α-quartz silicon(IV) oxide, substitutional technetium on the silicon site, net magnetization 4 μB (q = -1), 3 μB (q = -2) by HSE06 => charge-state transition level (2-/-) referenced to the VBM 7.16 eV, charge-state transition level (2-/-) under the CBM 0.66 eV
Al2SbAs [P-4m2], Ir on Al's site, an ordered alloy by r²SCAN+rVV10 with HSE06 band edges (remark: spin-orbit coupling matters here, and is left out; less sure for a partly filled d or f shell) => charge-state transition level (0/+) referenced to the VBM 0.45 eV, charge-state transition level (0/+) under the CBM 0.88 eV
rhombohedral germanium(II) telluride, substitutional nitrogen on the tellurium site by DD-RSH-CAM (remark: spin-orbit coupling matters here, and is left out; a charge may not be stable; this method missed its lab check) => charge-state transition level (3-/-) referenced to the VBM 0.31 eV, charge-state transition level (3-/-) under the CBM 0.23 eV
cristobalite-like germanium(IV) selenide [I$\bar{4}$2d], interstitial iron by r²SCAN+rVV10 with HSE06 band edges (remark: a lower state may be missing; less sure for a partly filled d or f shell) => charge-state transition level (+/2+) referenced to the VBM 0.69 eV, charge-state transition level (+/2+) under the CBM 1.69 eV, charge-state transition level (-/+) referenced to the VBM 1.80 eV, charge-state transition level (-/+) under the CBM 0.58 eV